At the DFT (r2SCAN) level, Ti3Cu4Si2 (space group #189) shows a shear modulus of 87.0 GPa, a Young's modulus of 221 GPa, a Poisson ratio of 0.27, a density of 6.20 g/cm³, a hydrostatic bulk modulus of 161 GPa and a universal anisotropy index of 0.37.
According to DFT (r2SCAN), Cm2O2(CN2) (space group #164) has a volume of 15.3 Å³/atom.